RPBE on r2SCAN+rVV10 geometries run on LaNiO₃(001)/Pca2_1-HfO₂(001)/LaNiO₃(001) heterostructure in short circuit with LaO electrode termination at both interfaces, 8 cation planes thick, cubic perovskite LaNiO3 strained to fit the film, abrupt single-domain model, polarization counted from cubic fluorite (remark: the same calculation in HSE06 missed its lab check; the electrode is strained by up to 6.6%; an electrode reconstructed) finished: n-type SBH (polarization away from the interface) = 3.11 eV, n-type SBH (polarization into the interface) = 2.83 eV, Φ_p (P pointing away from the interface) = 1.41 eV, hole barrier height for polarization directed toward the interface = 1.69 eV
r2SCAN+rVV10 run on a shorted capacitor of wurtzite Al0.67Sc0.33N (0001) between Pt(111) electrodes, 8 cation planes thick, ordered alloy with zigzag chains of the rarer cation, fcc Pt strained to fit the film, single domain, with 1 N added for each outermost cation at its top interface, polarized away from the top interface (remark: the same calculation in HSE06 missed its lab check; an interface reacted) finished: n-type SBH (polarization away from the interface) = 2.25 eV, n-type SBH (polarization into the interface) = 2.12 eV, Φ_p (P pointing away from the interface) = 1.02 eV, hole barrier height for polarization directed toward the interface = 1.15 eV
RPBE on r2SCAN+rVV10 geometries run on shorted MIM structure with TiC(001) plates and a (001)-oriented P4mm BaTiO₃ insulator, 16 cation planes thick, ending in TiO2 below and BaO above, rock-salt TiC strained to fit the film, abrupt single-domain model, polarized toward the top interface (remark: the same calculation in HSE06 missed its lab check; the electrode is strained by up to 8.2%; a band edge may be pinned at the Fermi level) finished: n-type SBH (polarization away from the interface) = 0.67 eV, n-type SBH (polarization into the interface) = 0.25 eV, Φ_p (P pointing away from the interface) = 1.23 eV, hole barrier height for polarization directed toward the interface = 1.65 eV
PBEsol on r2SCAN+rVV10 geometries run on tetragonal (P4mm) PbTiO₃(001) sandwiched between short-circuited Pt(001) electrodes, 17 cation planes thick, ending in TiO2, fcc Pt strained to fit the film, abrupt single-domain model, with Nb in place of all the outermost cations at its top interface, polarized away from the top interface (remark: the same calculation in HSE06 missed its lab check; a band edge may be pinned at the Fermi level) finished: n-type SBH (polarization away from the interface) = 0.27 eV, n-type SBH (polarization into the interface) = 0.38 eV, Φ_p (P pointing away from the interface) = 1.43 eV, hole barrier height for polarization directed toward the interface = 1.33 eV
PBEsol with a finer k-mesh on r2SCAN+rVV10 geometries run on a shorted capacitor of wurtzite AlN (0001) between N-ended TiN(111) electrodes, 8 cation planes thick, rock-salt TiN strained to fit the film, abrupt single-domain model (remark: the same calculation in HSE06 missed its lab check; an electrode reconstructed; sensitive to the k-mesh) finished: n-type SBH (polarization away from the interface) = 2.28 eV, n-type SBH (polarization into the interface) = 2.72 eV, Φ_p (P pointing away from the interface) = 1.95 eV, hole barrier height for polarization directed toward the interface = 1.51 eV
self-consistent HSE06 on r2SCAN+rVV10 geometries run on short-circuited ZrB₂(0001)/Al₀.₆₇Sc₀.₃₃N(0001)/ZrB₂(0001) capacitor with a wurtzite film and Zr-terminated electrodes, 8 cation planes thick, ordered alloy with zigzag chains of the rarer cation, AlB2-type ZrB2 strained to fit the film, abrupt single-domain model (remark: the same calculation in HSE06 missed its lab check; carriers spilled into the film in r2SCAN+rVV10, so barriers and fields reflect a pinned band edge, not the interface; a hybrid is unreliable in the metal) finished: n-type SBH (polarization away from the interface) = -0.33 eV, n-type SBH (polarization into the interface) = 1.48 eV, Φ_p (P pointing away from the interface) = 4.67 eV, hole barrier height for polarization directed toward the interface = 2.86 eV
HSE06 band edges on the r2SCAN+rVV10 line-up run on wurtzite Al₀.₆₇Sc₀.₃₃N(0001) capacitor with short-circuited Rh(111) electrodes, 8 cation planes thick, ordered alloy with zigzag chains of the rarer cation, fcc Rh strained to fit the film, abrupt single-domain model (remark: this method missed its lab check) finished: n-type SBH (polarization away from the interface) = 2.11 eV, n-type SBH (polarization into the interface) = 2.17 eV, Φ_p (P pointing away from the interface) = 2.10 eV, hole barrier height for polarization directed toward the interface = 2.04 eV
LDA on r2SCAN+rVV10 geometries run on (0001)-oriented wurtzite AlN between short-circuited titanium-terminated TiC(111) electrodes, 8 cation planes thick, rock-salt TiC strained to fit the film, abrupt single-domain model (remark: the same calculation in HSE06 missed its lab check) finished: n-type SBH (polarization away from the interface) = 1.84 eV, n-type SBH (polarization into the interface) = 2.53 eV, Φ_p (P pointing away from the interface) = 2.50 eV, hole barrier height for polarization directed toward the interface = 1.81 eV
RPBE on r2SCAN+rVV10 geometries run on shorted FeCAP made of (001)-oriented Pca21 Hf₀.₅Zr₀.₅O₂ and (111)-oriented, titanium-terminated TiN electrodes, 8 cation planes thick, ordered alloy, rock-salt TiN strained to fit the film, abrupt single-domain model, polarization counted from cubic fluorite, with 1/6 O added for each outermost cation at its top interface, polarized toward the top interface (remark: the same calculation in HSE06 missed its lab check; sensitive to spin) finished: n-type SBH (polarization away from the interface) = 0.76 eV, n-type SBH (polarization into the interface) = 0.77 eV, Φ_p (P pointing away from the interface) = 3.38 eV, hole barrier height for polarization directed toward the interface = 3.37 eV
HSE06 band edges on the r2SCAN+rVV10 line-up run on short-circuited W(110)/Pca2_1-Hf₀.₅Zr₀.₅O₂(001)/W(110) heterostructure, 8 cation planes thick, ordered alloy, bcc W strained to fit the film, abrupt single-domain model, polarization counted from cubic fluorite, with La in place of all the outermost cations and 1/2 O removed for each outermost cation at its top interface, polarized away from the top interface (remark: this method missed its lab check) finished: n-type SBH (polarization away from the interface) = 2.70 eV, n-type SBH (polarization into the interface) = 2.35 eV, Φ_p (P pointing away from the interface) = 3.07 eV, hole barrier height for polarization directed toward the interface = 3.41 eV
TASK on r2SCAN+rVV10 geometries run on tetragonal (P4mm) BaTiO₃(001) sandwiched between short-circuited Al(001) electrodes, 16 cation planes thick, ending in TiO2 below and BaO above, fcc Al strained to fit the film, abrupt single-domain model, polarized toward the top interface, polarity named as it started (remark: the same calculation in HSE06 missed its lab check; the film lost most of its polarization as it relaxed; an electrode reconstructed; carriers spilled into the film in r2SCAN+rVV10, so barriers and fields reflect a pinned band edge, not the interface; rough, as the potential in the film isn't linear) finished: n-type SBH (polarization away from the interface) = -0.18 eV, n-type SBH (polarization into the interface) = -0.57 eV, Φ_p (P pointing away from the interface) = 2.73 eV, hole barrier height for polarization directed toward the interface = 3.12 eV
spin-polarized r2SCAN+rVV10 on geometries relaxed without spin run on a shorted capacitor of tetragonal (P4mm) KNbO3 (001) between Pd(001) electrodes, 17 cation planes thick, ending in KO, fcc Pd strained to fit the film, abrupt single-domain model (remark: the same calculation in HSE06 missed its lab check) finished: n-type SBH (polarization away from the interface) = 1.56 eV, n-type SBH (polarization into the interface) = 0.74 eV, Φ_p (P pointing away from the interface) = 0.42 eV, hole barrier height for polarization directed toward the interface = 1.24 eV
RPBE on r2SCAN+rVV10 geometries run on tetragonal PbZr₀.₅Ti₀.₅O₃(001) film (space group P4mm) between two short-circuited SrO-terminated SrIrO₃(001) electrodes, 17 cation planes thick, ending in (Zr,Ti)O2, ordered alloy, cubic perovskite SrIrO3 strained to fit the film, abrupt single-domain model (remark: the same calculation in HSE06 missed its lab check; sensitive to spin; a band edge is near the Fermi level in r2SCAN+rVV10, so carriers may spill into the film) finished: n-type SBH (polarization away from the interface) = 1.98 eV, n-type SBH (polarization into the interface) = 0.02 eV, Φ_p (P pointing away from the interface) = 0.54 eV, hole barrier height for polarization directed toward the interface = 2.51 eV
HSE06 band edges on the r2SCAN+rVV10 line-up run on wurtzite AlN(0001) capacitor with short-circuited Ni(110) electrodes, 8 cation planes thick, fcc Ni strained to fit the film, abrupt single-domain model (remark: this method missed its lab check) finished: n-type SBH (polarization away from the interface) = 3.49 eV, n-type SBH (polarization into the interface) = 2.81 eV, Φ_p (P pointing away from the interface) = 2.17 eV, hole barrier height for polarization directed toward the interface = 2.84 eV
PBEsol with a finer k-mesh on r2SCAN+rVV10 geometries run on a shorted capacitor of wurtzite AlN (0001) between W(110) electrodes, 6 cation planes thick, bcc W strained to fit the film, abrupt single-domain model (remark: the same calculation in HSE06 missed its lab check; the film is so thin that its interfaces distort its middle) finished: n-type SBH (polarization away from the interface) = 1.70 eV, n-type SBH (polarization into the interface) = 2.47 eV, Φ_p (P pointing away from the interface) = 2.55 eV, hole barrier height for polarization directed toward the interface = 1.78 eV
LDA on r2SCAN+rVV10 geometries run on a shorted capacitor of tetragonal (P4mm) BaTiO3 (001) between SrO-ended SrRuO3(001) electrodes, 17 cation planes thick, ending in TiO2, cubic perovskite SrRuO3 strained to fit the film, abrupt single-domain model (remark: the same calculation in HSE06 missed its lab check; a band edge may be pinned at the Fermi level) finished: n-type SBH (polarization away from the interface) = 0.78 eV, n-type SBH (polarization into the interface) = 0.14 eV, Φ_p (P pointing away from the interface) = 0.98 eV, hole barrier height for polarization directed toward the interface = 1.62 eV
LDA on r2SCAN+rVV10 geometries run on a shorted capacitor of wurtzite GaN (0001) between Ni(111) electrodes, 8 cation planes thick, fcc Ni strained to fit the film, abrupt single-domain model (remark: the same calculation in HSE06 missed its lab check; in GaN, electron barriers came out too high and hole barriers too low) finished: n-type SBH (polarization away from the interface) = 0.69 eV, n-type SBH (polarization into the interface) = 1.14 eV, Φ_p (P pointing away from the interface) = 1.25 eV, hole barrier height for polarization directed toward the interface = 0.80 eV
RPBE on r2SCAN+rVV10 geometries run on a shorted capacitor of wurtzite AlN (0001) between Rh(111) electrodes, 8 cation planes thick, fcc Rh strained to fit the film, abrupt single-domain model (remark: the same calculation in HSE06 missed its lab check) finished: n-type SBH (polarization away from the interface) = 2.94 eV, n-type SBH (polarization into the interface) = 2.88 eV, Φ_p (P pointing away from the interface) = 1.40 eV, hole barrier height for polarization directed toward the interface = 1.46 eV
PBEsol with a finer k-mesh on r2SCAN+rVV10 geometries run on (0001)-oriented wurtzite ZnO between short-circuited niobium-terminated NbN(111) electrodes, 8 cation planes thick, rock-salt NbN strained to fit the film, single domain (remark: the same calculation in HSE06 missed its lab check; an interface reacted; carriers spilled into the film in r2SCAN+rVV10, so barriers and fields reflect a pinned band edge, not the interface) finished: n-type SBH (polarization away from the interface) = -1.02 eV, n-type SBH (polarization into the interface) = -0.25 eV, Φ_p (P pointing away from the interface) = 1.73 eV, hole barrier height for polarization directed toward the interface = 0.96 eV
RPBE on r2SCAN+rVV10 geometries run on a shorted capacitor of polar (Pca21) Hf0.5Zr0.5O2 (111) between Ru(0001) electrodes, 6 cation planes thick, ordered alloy, hcp Ru strained to fit the film, abrupt single-domain model, polarization counted from cubic fluorite, with 1/2 H added for each outermost cation at its top interface, polarized toward the top interface (remark: the same calculation in HSE06 missed its lab check) finished: n-type SBH (polarization away from the interface) = 1.64 eV, n-type SBH (polarization into the interface) = 1.73 eV, Φ_p (P pointing away from the interface) = 2.51 eV, hole barrier height for polarization directed toward the interface = 2.42 eV
HSE06 band edges on the r2SCAN+rVV10 line-up run on tetragonal BaTiO₃(001) film (space group P4mm) between two short-circuited SrO-terminated SrMoO₃(001) electrodes, 17 cation planes thick, ending in TiO2, cubic perovskite SrMoO3 strained to fit the film, abrupt single-domain model (remark: this method missed its lab check; carriers spilled into the film in r2SCAN+rVV10, so barriers and fields reflect a pinned band edge, not the interface) finished: n-type SBH (polarization away from the interface) = 0.56 eV, n-type SBH (polarization into the interface) = 0.08 eV, Φ_p (P pointing away from the interface) = 2.76 eV, hole barrier height for polarization directed toward the interface = 3.23 eV
HSE06 band edges on the r2SCAN+rVV10 line-up run on wurtzite AlN(0001) capacitor with short-circuited Mo(110) electrodes, 12 cation planes thick, bcc Mo strained to fit the film, abrupt single-domain model (remark: this method missed its lab check) finished: n-type SBH (polarization away from the interface) = 2.37 eV, n-type SBH (polarization into the interface) = 3.02 eV, Φ_p (P pointing away from the interface) = 3.31 eV, hole barrier height for polarization directed toward the interface = 2.66 eV
RPBE on r2SCAN+rVV10 geometries run on a shorted capacitor of tetragonal (P4mm) KNbO3 (001) between VN(001) electrodes, 17 cation planes thick, ending in NbO2, rock-salt VN strained to fit the film, abrupt single-domain model (remark: the same calculation in HSE06 missed its lab check; sensitive to the k-mesh; carriers spilled into the film in r2SCAN+rVV10, so barriers and fields reflect a pinned band edge, not the interface) finished: n-type SBH (polarization away from the interface) = -0.35 eV, n-type SBH (polarization into the interface) = -0.38 eV, Φ_p (P pointing away from the interface) = 1.99 eV, hole barrier height for polarization directed toward the interface = 2.02 eV
PBEsol on r2SCAN+rVV10 geometries run on a shorted capacitor of polar (Pca21) ZrO2 (001) between Co-ended CoSi2(001) electrodes, 8 cation planes thick, fluorite-type CoSi2 strained to fit the film, abrupt single-domain model, polarization counted from cubic fluorite (remark: the same calculation in HSE06 missed its lab check) finished: n-type SBH (polarization away from the interface) = 1.26 eV, n-type SBH (polarization into the interface) = 2.26 eV, Φ_p (P pointing away from the interface) = 2.61 eV, hole barrier height for polarization directed toward the interface = 1.60 eV
PBEsol with a finer k-mesh on r2SCAN+rVV10 geometries run on RuO₂(101)/PbZr₀.₅Ti₀.₅O₃(001)/RuO₂(101) capacitor (P4mm film, O-terminated electrodes) under short-circuit conditions, 11 cation planes thick, ending in PbO, ordered alloy, rutile RuO2 strained to fit the film, single domain (remark: the same calculation in HSE06 missed its lab check; the electrode is strained by up to 5.5%; an interface reacted) finished: n-type SBH (polarization away from the interface) = 1.57 eV, n-type SBH (polarization into the interface) = 0.83 eV, Φ_p (P pointing away from the interface) = 0.83 eV, hole barrier height for polarization directed toward the interface = 1.58 eV
LDA on r2SCAN+rVV10 geometries run on shorted FeCAP made of (001)-oriented Pca21 ZrO₂ and (111)-oriented, tantalum-terminated TaC electrodes, 8 cation planes thick, rock-salt TaC strained to fit the film, abrupt single-domain model, polarization counted from cubic fluorite (remark: the same calculation in HSE06 missed its lab check) finished: n-type SBH (polarization away from the interface) = 0.72 eV, n-type SBH (polarization into the interface) = 1.25 eV, Φ_p (P pointing away from the interface) = 3.10 eV, hole barrier height for polarization directed toward the interface = 2.58 eV
PBEsol on r2SCAN+rVV10 geometries run on SrVO₃(001)/Pca2_1-Hf₀.₅Zr₀.₅O₂(001)/SrVO₃(001) heterostructure in short circuit with SrO electrode termination at both interfaces, 8 cation planes thick, ordered alloy, cubic perovskite SrVO3 strained to fit the film, abrupt single-domain model, polarization counted from cubic fluorite (remark: the same calculation in HSE06 missed its lab check; the electrode is strained by up to 6.8%; sensitive to spin) finished: n-type SBH (polarization away from the interface) = 1.45 eV, n-type SBH (polarization into the interface) = 1.80 eV, Φ_p (P pointing away from the interface) = 2.59 eV, hole barrier height for polarization directed toward the interface = 2.24 eV
LDA on r2SCAN+rVV10 geometries run on tetragonal (P4mm) BaTiO₃(001) sandwiched between short-circuited Pt(001) electrodes, 9 cation planes thick, ending in TiO2, fcc Pt strained to fit the film, abrupt single-domain model, polarity named as it started (remark: the same calculation in HSE06 missed its lab check; the film is so thin that its interfaces distort its middle; the film lost most of its polarization as it relaxed; carriers spilled into the film in r2SCAN+rVV10, so barriers and fields reflect a pinned band edge, not the interface) finished: n-type SBH (polarization away from the interface) = -0.07 eV, n-type SBH (polarization into the interface) = -0.12 eV, Φ_p (P pointing away from the interface) = 1.80 eV, hole barrier height for polarization directed toward the interface = 1.85 eV
r2SCAN+rVV10 run on tetragonal (P4mm) BaTiO₃(001) sandwiched between short-circuited Ag(001) electrodes, 16 cation planes thick, ending in TiO2 below and BaO above, fcc Ag strained to fit the film, abrupt single-domain model, polarized toward the top interface (remark: the same calculation in HSE06 missed its lab check; carriers spilled into the film in r2SCAN+rVV10, so barriers and fields reflect a pinned band edge, not the interface) finished: n-type SBH (polarization away from the interface) = -0.09 eV, n-type SBH (polarization into the interface) = -0.09 eV, Φ_p (P pointing away from the interface) = 2.31 eV, hole barrier height for polarization directed toward the interface = 2.32 eV
TASK on r2SCAN+rVV10 geometries run on (001)-oriented ferroelectric KNbO₃ film (P4mm) sandwiched between short-circuited iridium-terminated IrAl(001) electrodes, 17 cation planes thick, ending in NbO2, CsCl-type IrAl strained to fit the film, abrupt single-domain model (remark: the same calculation in HSE06 missed its lab check; the electrode is strained by up to 6.1%; sensitive to the k-mesh; carriers spilled into the film in r2SCAN+rVV10, so barriers and fields reflect a pinned band edge, not the interface) finished: n-type SBH (polarization away from the interface) = 0.23 eV, n-type SBH (polarization into the interface) = -0.56 eV, Φ_p (P pointing away from the interface) = 2.21 eV, hole barrier height for polarization directed toward the interface = 2.99 eV
LDA on r2SCAN+rVV10 geometries run on short-circuited MoN(0001)/Ga₀.₆₇Sc₀.₃₃N(0001)/MoN(0001) capacitor with a wurtzite film and N-terminated electrodes, 8 cation planes thick, ordered alloy with zigzag chains of the rarer cation, NiAs-type MoN strained to fit the film, abrupt single-domain model (remark: the same calculation in HSE06 missed its lab check; an electrode reconstructed) finished: n-type SBH (polarization away from the interface) = 2.55 eV, n-type SBH (polarization into the interface) = 2.33 eV, Φ_p (P pointing away from the interface) = 0.52 eV, hole barrier height for polarization directed toward the interface = 0.74 eV
HSE06 band edges on the r2SCAN+rVV10 line-up run on tetragonal (P4mm) KNbO₃(001) sandwiched between short-circuited Rh(001) electrodes, 17 cation planes thick, ending in NbO2, fcc Rh strained to fit the film, abrupt single-domain model (remark: this method missed its lab check; sensitive to the k-mesh; carriers spilled into the film in r2SCAN+rVV10, so barriers and fields reflect a pinned band edge, not the interface) finished: n-type SBH (polarization away from the interface) = 0.38 eV, n-type SBH (polarization into the interface) = -0.28 eV, Φ_p (P pointing away from the interface) = 2.53 eV, hole barrier height for polarization directed toward the interface = 3.19 eV